Formula; Symmetry; Theory; Energy of formation [eV/atom]; lab value
orthorhombic SrMgAg2Ga; Imm2; r²SCAN; -0.27; -
tetragonal Be4B; P4/nmm; r²SCAN; -0.02; formation enthalpy -18.8 kcal/mol, or -0.163 eV/atom (298 K)
tetragonal LaPt2CuAl; I-4m2; r²SCAN; -0.93; -
rhombohedral KTlAl2Br8; R-3; r²SCAN+rVV10; -1.38; -